Simulation summary

A (010)-oriented surface of In<sub>2</sub>Zr<sub>3</sub>Hf<sub>3</sub> (Pmmm, orthorhombic) (HfZrIn<sub>2</sub> termination above Hf<sub>2</sub>Zr<sub>2</sub>) was studied in DFT (r2SCAN), where its WF equals 3.77 eV.